Simulation summary

| compound | space group | theory | result |
|---|---|---|---|
| wurtzite CdS | P63mc | DFT (PBE) | frequency of the lowest Γ-point optical mode (negative values denote imaginary frequencies) 43.65 cm-1 |
| Cr3Hf4N7 | C2/m, monoclinic | DFT (PBEsol) | density of electronic states g(E) within roughly 0.4 eV on either side of the Fermi level 0.338 states/eV per atom; spin polarization near E_F -6.19 %; max. atomic spin moment m_s 2.536 Bohr magnetons |